Simulation summary

Calculations on HgP2 [P-3m1] with r2SCAN+rVV10 yield a bulk modulus B0 of 34 GPa.
Calculations on NiSi3 [P63/mcm] with r2SCAN yield a cell volume per atom of 15 Å^3/atom.
With r2SCAN+D4, we obtain for Bi2AsS2 [C2/m, no. 12] an elastic shear modulus of 22 GPa and an E-modulus of 54 GPa.
With r2SCAN+U+rVV10, we obtain for HgMnGeO4 [Pnma, no. 62] a ρ of 7.44 g/cm3.
With r2SCAN+rVV10, we obtain for the (110) face of Sr2NiN2 [I4/mmm, no. 139] an ionization potential (IP) of 3.6 eV.
Calculations on Nb2SeS2 [C2221, no. 20] with optB88-vdW yield an enthalpy of formation of -1.1 eV per atom.
With r2SCAN, we obtain for Ga2TiO2 [P2/c, no. 13] (remark: the magnetic order is undecided) a highest magnetic moment on any atom of 0.07 μ_B, a magnetisation μ0M of 0.01 T, an absolute DOS spin polarization at EF of 41 % and an energy of the lowest non-ferromagnetic order relative to the ferromagnetic state of 1 meV per magnetic atom.
Calculations on TlAgCd2Te3 [P63/mmc, no. 194] with r2SCAN+rVV10 yield a net magnetization of 0.0 Bohr magnetons per atom.
With r2SCAN+U, we obtain for Ni2InAlO5 [P21/m] a highest magnetic moment on any atom of 1.67 μ_B, a magnetisation μ0M of 0.00 T and an energy of the lowest non-ferromagnetic order relative to the ferromagnetic state of -94 meV per magnetic atom.
With r2SCAN+rVV10, we obtain for TlTaS3 [Pnma, no. 62] an elastic shear modulus of 20 GPa and an E-modulus of 52 GPa.
With r2SCAN+rVV10, we obtain for K2Si2O5·3H2O [P1, no. 1] (spin polarisation off) a cell volume per atom of 11 Å^3/atom.
With r2SCAN, we obtain for LaSc3Si3 [R3c, no. 161] an enthalpy of formation of -0.7 eV per atom.
Calculations on ScVWO7 [R-3m, no. 166] with r2SCAN+rVV10 yield a cell volume per atom of 14 Å^3/atom.
Calculations on the (111) face of Hf2IrCu [Fm-3m, no. 225] with r2SCAN yield an E_surf of 1.9 J/m^2.
With r2SCAN, we obtain for MgFeCu2 [P1, no. 1] a cell volume per atom of 13 Å^3/atom.
Calculations on ScPtGe2As5 [P1, no. 1] with r2SCAN+rVV10 yield an enthalpy of formation of -0.5 eV per atom.
Calculations on BiGaSe2 [R-3m] with r2SCAN+D4 yield a cell volume per atom of 26 Å^3/atom.
Calculations on Ni2FeNbO6 [R3, no. 146] with r2SCAN+U yield an enthalpy of formation of -2.0 eV per atom.
With r2SCAN, we obtain for Nb2MoO6 [P21/c, no. 14] an enthalpy of formation of -2.6 eV per atom.
With G0W0 with spin-orbit coupling, we obtain for Bi2S3 [R-3m, no. 166] a calculated E_gap of 0.7 eV. Experiment gives Bi2S3 (Pnma) a band gap of 1.3 eV (298 K).
Calculations on LaMo2O6 [P21, no. 4] with r2SCAN+U (remark: not an altermagnet) yield a current spin polarization along the optimal direction of 0.00 %, a max. AM spin splitting of 0.00 eV and an average altermagnetic spin splitting of 0.000 eV.
Calculations on Na3AlRu2Si2O12 [I41/acd, no. 142] with r2SCAN yield a cell volume per atom of 11 Å^3/atom.
With r2SCAN, we obtain for MoN [P63/mmc] a net magnetization of 0.0 Bohr magnetons per atom.
Calculations on Ni2Pd11Sn3 [P4/mmm, no. 123] with r2SCAN yield a cell volume per atom of 15 Å^3/atom.